With r2SCAN, we obtain for a Si dangling bond (back-bonded to two Ge and one Si) near the HfO2/SiO2/Si0.75Ge0.25(001) interface with Si0.75Ge0.25 strained to Si (0.6 Å into the Si0.75Ge0.25 from interface 4, the lower (001) face of Si0.75Ge0.25 against SiO2, total charge 0, reaction: Si-H + NH3 → Si-NH2 + H2) (remark: one path at one site in one model; the bonds that change differ from those named; an end point may not be fully relaxed; the path dips below its end; not checked against measurements) an energy of the final state relative to the neutral passivated site alone and NH3 in the gas of 0.69 eV.